Computed values

## ScInAl4N6 (Cm)
SCAN results
remark: doubtful: it includes the strain energy of another functional's geometry
enthalpy of formation: -1.38 eV per atom

## Si3Ge5O16 (P1)
r2SCAN meta-GGA results
enthalpy of formation: -2.23 eV per atom

## orthorhombic silver aluminate
r2SCAN meta-GGA results
enthalpy of formation: -2.10 eV per atom

## La4SnPbO10 (P2/m)
DFT-LDA results
remark: doubtful: it includes the strain energy of another functional's geometry
enthalpy of formation: -3.01 eV per atom

## Cs2TcBr6 (Fm-3m)
r2SCAN meta-GGA results
enthalpy of formation: -1.31 eV per atom

## SrZn2Al5 (Immm)
vdW-DF results
remark: doubtful: it includes the strain energy of another functional's geometry
enthalpy of formation: -0.21 eV per atom

## Nb2SnO6 (C2/m)
DFT (PBEsol) results
enthalpy of formation: -2.41 eV per atom

## LaYAuZn (P4mm)
r2SCAN meta-GGA results
enthalpy of formation: -0.63 eV per atom

## Co2Ni2IrAl5 (C2/m)
DFT (PBEsol) results
enthalpy of formation: -0.68 eV per atom

## Al4P3N (Pm-3m)
DFT (PBEsol) results
enthalpy of formation: -0.24 eV per atom

## In2Al2Ga2Te5Se (Cm)
r2SCAN+D3(BJ) results
enthalpy of formation: -0.47 eV per atom

## HfZrTiTe4Se2 (Cm)
optPBE-vdW results
remark: doubtful: it includes the strain energy of another functional's geometry
enthalpy of formation: -0.97 eV per atom